r2SCAN gives the (001) facet of scheelite SrWO4 an ionization potential (IP) of 7.51 eV.
r2SCAN predicts that CaSn5 (P-3m1) has a modulus of elasticity in shear of 19 GPa and a Young's modulus (Y) of 50 GPa.
r²SCAN+rVV10 gives the (110) facet of CdIn2SnAs4 (I-4) a surface energy σ of 0.72 J m⁻².
r²SCANh gives Ru2SiO4 (Fd-3m) a volume of 10.2 Å³ per atom.
PBEsol predicts that CuBeSe2 (I-42d) has a formation enthalpy of -0.40 eV per atom.
HSE06 predicts that CaSc2O4 (Pnma) has a κ_ph(300 K) along a from HSE06 Boltzmann transport calculations of 4.68 W/(m K), a lattice thermal conductivity along the b axis at 300 K from the Boltzmann transport equation with HSE06 of 11.02 W/(m K), a lattice thermal conductivity along the c axis at 300 K (BTE, HSE06) of 4.64 W/(m K), a HSE06 BTE mean free path Λ_50 at 50% thermal conductivity accumulation at 300 K of 20.0 nm, a mean lattice contribution to the thermal conductivity at 300 K with all elements monoisotopic (Boltzmann equation, HSE06) of 6.81 W/(m K) and a fraction of the scattering of heat-carrying phonons arising from four-phonon (4ph) processes in an HSE06 Boltzmann transport calculation at 300 K of 9.5 %.
r²SCAN+rVV10 predicts that WMoS4 (Pmma) has a volume of 18.1 Å³ per atom.
r²SCAN+rVV10 predicts that TlDyI3Br (Pc) has a bulk modulus B of 16 GPa.